Calculated properties

aqueous cleavage of the Si-O bond of Si(CH3)-O at a corner of the cage Si4O6, whose other corners bear H (a cluster model of a low-k organosilicate) by HF, 3 further explicit waters, etchant at 1 mol/L, associative path | r²SCAN-D4/SMD//B3LYP-D4 (remark: this method missed its lab check; the change with temperature is unreliable) | log₁₀(k<sub>TST</sub>/s⁻¹) per bond (80 °C, [etchant] = 1 M): 3.3
the aqueous cleavage of the Si-N bond of Si(NHSiH3)3-NH2 (a cluster model of silicon nitride) by water (helped by H3PO4), 3 further explicit waters, etchant at 1 mol/L, associative path | r²SCAN-D4/SMD//B3LYP-D4 (remark: this method missed its lab check; the change with temperature is unreliable; ωB97M-V's Si-N barriers are far below those from measured etch rates) | log₁₀(k<sub>TST</sub>/s⁻¹) per bond (80 °C, [etchant] = 1 M): 4.9 | log₁₀(k<sub>TST</sub>/s⁻¹) per bond (160 °C, [etchant] = 1 M): 6.2
aqueous cleavage of the Si-C bond of Si(OH)3-CH2Cl (a cluster model of a low-k film, as made or after a plasma) by HF2⁻, 3 further explicit waters, etchant at 1 mol/L, associative path | r²SCAN-D4/SMD//B3LYP-D4 (remark: this method missed its lab check; the change with temperature is unreliable) | log₁₀(k<sub>TST</sub>/s⁻¹) per bond (80 °C, [etchant] = 1 M): -5.7
the aqueous cleavage of the Si-O bond of SiF3-OSi(CH3)3 (a cluster model of a silylated oxide or low-k film) by water, 3 further explicit waters, in pure water, associative path | r²SCAN-D4/SMD//B3LYP-D4 (remark: this method missed its lab check; the change with temperature is unreliable; a lower path may exist) | lg(k/s⁻¹) per bond from Eyring theory in pure H2O at 80 °C: 1.7 | lg(k/s⁻¹) per bond from Eyring theory in pure H2O at 160 °C: 2.4
the aqueous cleavage of the Si-H bond of SiH(SiH3)2-H (a cluster model of silicon) by water, no further explicit waters, etchant at 1 mol/L, direct path with no adduct | DLPNO-CCSD(T)/CBS//B3LYP-D4 plus ωB97M-V/SMD solvation (remark: this method missed its lab check; the change with temperature is unreliable) | lg(k/s⁻¹) per bond from Eyring theory in pure H2O at 80 °C: -16.4 | lg(k/s⁻¹) per bond from Eyring theory in pure H2O at 160 °C: -11.8
aqueous cleavage of the In-O bond of [In(OH)3-OSi(OH)3]⁻ (a cluster model of a silicate of In) by HF with H3O⁺, 3 further explicit waters, etchant at 1 mol/L, its parts already together, a path on which the metal first binds the new group | ωB97M-V/C-PCM//B3LYP-D4 (remark: this method missed its lab check; the change with temperature is unreliable; the metal has fewer neighbors than in many solids, so may react far more easily than its film; the metal may hold too few waters; ωB97M-V's barriers on metals are below measured ones; forms with a further bridge, which can be much lower, were left out) | log10 of the pseudo-first-order Eyring rate constant per bond in s⁻¹ at 80 °C and 1 mol/L preassociated etchant: 6.7
Ge–Si bond cleavage in Ge(GeH<sub>3</sub>)<sub>2</sub>(OH)-SiH<sub>3</sub> (a cluster model of SiGe) by OH⁻ in aqueous solution, 3 further explicit waters, etchant at 1 mol/L, associative path | ωB97M-V/C-PCM//B3LYP-D4 (remark: this method missed its lab check; the change with temperature is unreliable; ωB97M-V's barriers for Ge and SiGe are far above those from measured etch rates) | log₁₀(k<sub>TST</sub>/s⁻¹) per bond (80 °C, [etchant] = 1 M): -1.2
Sn–O bond cleavage in Sn(OH)<sub>3</sub>-OSn(OH)<sub>3</sub> (SnO<sub>2</sub> cluster model) by two HF molecules in aqueous solution, 3 further explicit waters, etchant at 1 mol/L, its parts already together, a path on which the metal first binds the new group | PBE0-D3(BJ)/SMD//B3LYP-D4 (remark: this method missed its lab check; the change with temperature is unreliable; the metal has fewer neighbors than in many solids, so may react far more easily than its film; the metal may hold too few waters; ωB97M-V's barriers on metals are below measured ones; forms with a further bridge, which can be much lower, were left out) | log10 of the pseudo-first-order Eyring rate constant per bond in s⁻¹ at 80 °C and 1 mol/L preassociated etchant: 3.4
the aqueous cleavage of the Sn-O bond of Sn(OH)3-OSn(OH)3 (a cluster model of SnO2) by OH⁻, 4 further explicit waters, etchant at 1 mol/L, hydrolysis | ωB97M-V/C-PCM//B3LYP-D4 (remark: this method missed its lab check; the change with temperature is unreliable; the metal has fewer neighbors than in many solids, so may react far more easily than its film; the metal may hold too few waters; ωB97M-V's barriers on metals are below measured ones; forms with a further bridge, which can be much lower, were left out) | log₁₀(k<sub>TST</sub>/s⁻¹) per bond (80 °C, [etchant] = 1 M): 5.7
aqueous Si-N bond scission in Si(OH)F<sub>2</sub>-NHSiH<sub>3</sub> (a cluster representing silicon nitride) by HF in the presence of H<sub>3</sub>O⁺, 3 further explicit waters, etchant at 1 mol/L, its parts already together, associative path | r²SCAN-D4/SMD//B3LYP-D4 (remark: this method missed its lab check; the change with temperature is unreliable; ωB97M-V's Si-N barriers are far below those from measured etch rates) | log10 of the pseudo-first-order Eyring rate constant per bond in s⁻¹ at 80 °C and 1 mol/L preassociated etchant: 4.6
aqueous Si-N bond scission in Si(OH)<sub>3</sub>-N(SiH<sub>3</sub>)<sub>2</sub> (a cluster representing silicon nitride) by HF in the presence of H<sub>3</sub>O⁺, 3 further explicit waters, etchant at 1 mol/L, its parts already together, associative path | ωB97M-V/C-PCM//B3LYP-D4 (remark: this method missed its lab check; the change with temperature is unreliable; ωB97M-V's Si-N barriers are far below those from measured etch rates) | log10 of the pseudo-first-order Eyring rate constant per bond in s⁻¹ at 80 °C and 1 mol/L preassociated etchant: 4.5
hydrolytic Si–N scission mediated by aqueous NH<sub>3</sub> in a Si(NH<sub>2</sub>)<sub>3</sub>-NH<sub>2</sub> cluster representing silicon nitride, 3 further explicit waters, etchant at 1 mol/L, associative path | LC-ωPBE-D3(BJ)/SMD//B3LYP-D4 (remark: this method missed its lab check; the change with temperature is unreliable; ωB97M-V's Si-N barriers are far below those from measured etch rates) | log₁₀(k<sub>TST</sub>/s⁻¹) per bond (80 °C, [etchant] = 1 M): 1.2
the aqueous cleavage of the Sn-N bond of Sn(OH)3-NHSn(OH)3 (a cluster model of the oxidised surface of a nitride of Sn) by HCl, 3 further explicit waters, etchant at 1 mol/L, its parts already together, a path on which the metal first binds the new group | PBE0-D3(BJ)/SMD//B3LYP-D4 (remark: this method missed its lab check; the change with temperature is unreliable; the metal has fewer neighbors than in many solids, so may react far more easily than its film; the metal may hold too few waters; ωB97M-V's barriers on metals are below measured ones; forms with a further bridge, which can be much lower, were left out) | log10 of the pseudo-first-order Eyring rate constant per bond in s⁻¹ at 80 °C and 1 mol/L preassociated etchant: 5.3
Si-N hydrolysis step in acidic wet etching of SiCN (modeled by the Si(NH<sub>2</sub>)<sub>3</sub>-NHCH<sub>3</sub> cluster) with aqueous H<sub>3</sub>O⁺, 3 further explicit waters, etchant at 1 mol/L, associative path | LC-ωPBE-D3(BJ)/SMD//B3LYP-D4 (remark: this method missed its lab check; the change with temperature is unreliable; probably overstates the barrier, as another protonated group would leave first; ωB97M-V's Si-N barriers are far below those from measured etch rates) | log₁₀(k<sub>TST</sub>/s⁻¹) per bond (80 °C, [etchant] = 1 M): 6.2 | log₁₀(k<sub>TST</sub>/s⁻¹) per bond (160 °C, [etchant] = 1 M): 7.6
P–O bond cleavage in PO(OH)<sub>2</sub>-OPO(OH)<sub>2</sub> (a cluster model of phosphosilicate glass) by HF in aqueous solution, 3 further explicit waters, etchant at 1 mol/L, associative path | r²SCAN-D4/SMD//B3LYP-D4 (remark: this method missed its lab check; the change with temperature is unreliable) | log₁₀(k<sub>TST</sub>/s⁻¹) per bond (80 °C, [etchant] = 1 M): 0.3
aqueous cleavage of the Ga-O bond of Ga(OH)2(H2O)-OZn(OH)(H2O)2 (a cluster model of an oxide of In, Ga, Zn or Sn, such as IGZO or ITO) by acid hydrolysis with H3O⁺, 3 further explicit waters, etchant at 1 mol/L, hydrolysis | PBE0-D3(BJ)/SMD//B3LYP-D4 (remark: this method missed its lab check; the change with temperature is unreliable; the metal has fewer neighbors than in many solids, so may react far more easily than its film; the metal may hold too few waters; ωB97M-V's barriers on metals are below measured ones; forms with a further bridge, which can be much lower, were left out) | log₁₀(k<sub>TST</sub>/s⁻¹) per bond (80 °C, [etchant] = 1 M): 3.6 | log₁₀(k<sub>TST</sub>/s⁻¹) per bond (160 °C, [etchant] = 1 M): 5.1
aqueous oxidation of the Si-Si bond of Si(SiH3)(SnH3)(OH)-SiH3 (a cluster model of SiGeSn) by peracetic acid, 3 further explicit waters, etchant at 1 mol/L, multistep oxidation | LC-ωPBE-D3(BJ)/SMD//B3LYP-D4 (remark: this method missed its lab check; the change with temperature is unreliable) | log₁₀(k<sub>TST</sub>/s⁻¹) per bond (80 °C, [etchant] = 1 M): -4.5
reaction of the F⁻ anion with the silicon nitride model compound Si(OH)<sub>3</sub>-NHSiH<sub>3</sub> to break the Si–N bond under aqueous conditions, no further explicit waters, etchant at 1 mol/L, associative path | ωB97M-V/C-PCM//B3LYP-D4 (remark: this method missed its lab check; the change with temperature is unreliable; with so few waters the separated reactants lie too high, so the etchant seems too reactive; ωB97M-V's Si-N barriers are far below those from measured etch rates) | log₁₀(k<sub>TST</sub>/s⁻¹) per bond (80 °C, [etchant] = 1 M): 2.2
aqueous oxidation of the Si-Si bond of SiHF-Si on an edge of a ten-atom cage cut from silicon and capped with H, as on a (100) face (a cluster model of silicon) by peracetic acid, 3 further explicit waters, etchant at 1 mol/L, multistep oxidation | LC-ωPBE-D3(BJ)/SMD//B3LYP-D4 (remark: this method missed its lab check; the change with temperature is unreliable; a structure keeps a stray imaginary mode) | log₁₀(k<sub>TST</sub>/s⁻¹) per bond (80 °C, [etchant] = 1 M): -1.5
aqueous-phase Ti–O bond breaking by the OH⁻ anion in titanium silicate modeled by the Ti(OH)<sub>3</sub>-OSi(OH)<sub>3</sub> cluster, 3 further explicit waters, etchant at 1 mol/L, hydrolysis | ωB97M-V/C-PCM//B3LYP-D4 (remark: this method missed its lab check; the change with temperature is unreliable; the vibrations don't confirm a saddle; the metal has fewer neighbors than in many solids, so may react far more easily than its film; the metal may hold too few waters; ωB97M-V's barriers on metals are below measured ones; forms with a further bridge, which can be much lower, were left out) | log₁₀(k<sub>TST</sub>/s⁻¹) per bond (80 °C, [etchant] = 1 M): 6.3
the aqueous cleavage of the Sn-O bond of Sn(OH)3-OZn(OH)(H2O)2 (a cluster model of an oxide of In, Ga, Zn or Sn, such as IGZO or ITO) by H3PO4, 3 further explicit waters, etchant at 1 mol/L, a path on which the metal first binds the new group | LC-ωPBE-D3(BJ)/SMD//B3LYP-D4 (remark: this method missed its lab check; the change with temperature is unreliable; the metal has fewer neighbors than in many solids, so may react far more easily than its film; the metal may hold too few waters; ωB97M-V's barriers on metals are below measured ones; forms with a further bridge, which can be much lower, were left out) | log₁₀(k<sub>TST</sub>/s⁻¹) per bond (80 °C, [etchant] = 1 M): 4.0 | log₁₀(k<sub>TST</sub>/s⁻¹) per bond (160 °C, [etchant] = 1 M): 5.4
the aqueous cleavage of the Si-O bond of Si(CH3)3-OSi(OH)3 (a cluster model of a silylated oxide or low-k film) by OH⁻, 3 further explicit waters, etchant at 1 mol/L, associative path | ωB97M-V/C-PCM//B3LYP-D4 (remark: this method missed its lab check; the change with temperature is unreliable) | log₁₀(k<sub>TST</sub>/s⁻¹) per bond (80 °C, [etchant] = 1 M): 0.9
silicon nitride wet-etch step in which two HF molecules cleave the Si-N bond of the model cluster Si(OH)<sub>3</sub>-NHSiH<sub>3</sub> in water, 3 further explicit waters, etchant at 1 mol/L, its parts already together, associative path | ωB97M-V/C-PCM//B3LYP-D4 (remark: this method missed its lab check; the change with temperature is unreliable; ωB97M-V's Si-N barriers are far below those from measured etch rates) | log10 of the pseudo-first-order Eyring rate constant per bond in s⁻¹ at 80 °C and 1 mol/L preassociated etchant: 6.2
aqueous oxidation of the Si-Si bond of Si(SiH3)(OH)2-SiH3 (a cluster model of silicon) by H2O2 with F⁻, 3 further explicit waters, etchant at 1 mol/L, its parts already together, multistep oxidation | LC-ωPBE-D3(BJ)/SMD//B3LYP-D4 (remark: this method missed its lab check; the change with temperature is unreliable) | log10 of the pseudo-first-order Eyring rate constant per bond in s⁻¹ at 80 °C and 1 mol/L preassociated etchant: -0.3
aqueous oxidation of the Si-Si bond of SiF2-Si on an edge of a ten-atom cage cut from silicon and capped with H, as on a (100) face (a cluster model of silicon) by peracetic acid, 3 further explicit waters, etchant at 1 mol/L, multistep oxidation | ωB97M-V/C-PCM//B3LYP-D4 (remark: this method missed its lab check; the change with temperature is unreliable) | log₁₀(k<sub>TST</sub>/s⁻¹) per bond (80 °C, [etchant] = 1 M): 0.6
the aqueous cleavage of the Si-N bond of Si(NHSiH3)3-NH2 (a cluster model of silicon nitride) by two HF, 3 further explicit waters, etchant at 1 mol/L, its parts already together, associative path | PBE0-D3(BJ)/SMD//B3LYP-D4 (remark: this method missed its lab check; the change with temperature is unreliable; ωB97M-V's Si-N barriers are far below those from measured etch rates) | log10 of the pseudo-first-order Eyring rate constant per bond in s⁻¹ at 80 °C and 1 mol/L preassociated etchant: 7.4
aqueous Ge-H bond breaking on germanium (GeH(GeH<sub>3</sub>)<sub>2</sub>-H cluster) with HCl as the etching species, 3 further explicit waters, etchant at 1 mol/L, its parts already together, direct path with no adduct | ωB97M-V/C-PCM//B3LYP-D4 (remark: this method missed its lab check; the change with temperature is unreliable; ωB97M-V's barriers for Ge and SiGe are far above those from measured etch rates) | log10 of the pseudo-first-order Eyring rate constant per bond in s⁻¹ at 80 °C and 1 mol/L preassociated etchant: -6.4
aqueous cleavage of the Si-Si bond of SiF-Si across the dimer of a nine-atom cage cut from Si(100) and capped with H (a cluster model of silicon) by HF, 3 further explicit waters, etchant at 1 mol/L, associative path | r²SCAN-D4/SMD//B3LYP-D4 (remark: this method missed its lab check; the change with temperature is unreliable) | log₁₀(k<sub>TST</sub>/s⁻¹) per bond (80 °C, [etchant] = 1 M): 1.1
reaction Si(SiH<sub>3</sub>)<sub>2</sub>(OH)-SiH<sub>3</sub> + F⁻ (Si-Si cleavage, aqueous, Si cluster model), 1 further explicit water, etchant at 1 mol/L, associative path | PBE0-D3(BJ)/SMD//B3LYP-D4 (remark: this method missed its lab check; the change with temperature is unreliable; B3LYP-D4 and ωB97M-V disagree, so the saddle may be misplaced; with so few waters the separated reactants lie too high, so the etchant seems too reactive) | log₁₀(k<sub>TST</sub>/s⁻¹) per bond (80 °C, [etchant] = 1 M): 6.5
acid hydrolysis of the Si–O bond in the low-k organosilicate cluster model Si(CH<sub>3</sub>)<sub>2</sub>F-OSiH<sub>3</sub> by aqueous H<sub>3</sub>O⁺, 3 further explicit waters, etchant at 1 mol/L, associative path | r²SCAN-D4/SMD//B3LYP-D4 (remark: this method missed its lab check; the change with temperature is unreliable; probably too high, as the hydronium must stay beside the bond) | log₁₀(k<sub>TST</sub>/s⁻¹) per bond (80 °C, [etchant] = 1 M): -2.8 | log₁₀(k<sub>TST</sub>/s⁻¹) per bond (160 °C, [etchant] = 1 M): -1.7
H<sub>3</sub>O⁺-mediated hydrolysis of the Si–C bond of the SiC or SiCO model cluster Si(OH)<sub>3</sub>-CH<sub>2</sub>SiH<sub>3</sub> in water, 6 further explicit waters, etchant at 1 mol/L, direct path with no adduct | PBE0-D3(BJ)/SMD//B3LYP-D4 (remark: this method missed its lab check; the change with temperature is unreliable; probably too high, as the hydronium must stay beside the bond) | log₁₀(k<sub>TST</sub>/s⁻¹) per bond (80 °C, [etchant] = 1 M): -10.6 | log₁₀(k<sub>TST</sub>/s⁻¹) per bond (160 °C, [etchant] = 1 M): -8.0
the aqueous cleavage of the B-O bond of B(OH)2-OSi(OH)3 (a cluster model of borosilicate glass) by H2SO4, 3 further explicit waters, etchant at 1 mol/L, its parts already together, associative path | r²SCAN-D4/SMD//B3LYP-D4 (remark: this method missed its lab check; the change with temperature is unreliable) | log10 of the pseudo-first-order Eyring rate constant per bond in s⁻¹ at 80 °C and 1 mol/L preassociated etchant: 2.9 | log10 of the pseudo-first-order Eyring rate constant per bond in s⁻¹ at 160 °C and 1 mol/L preassociated etchant: 2.9